Calculated properties

[GGA-PBEsol] tetragonal BaO in P4₂/mnm, Y substituting for Ba (YBa), 1 in every 16 substituted (remark: doubtful): net spin moment of the cell = 0.250 μB, largest spin moment on one atom = 0.006 μB
[HISS] orthorhombic VW₅Mo₆ (001) in Immm, 6.6 Å thick film (remark: doubtful: it includes the strain energy of another functional's geometry): surface energy = 3.89 J/m2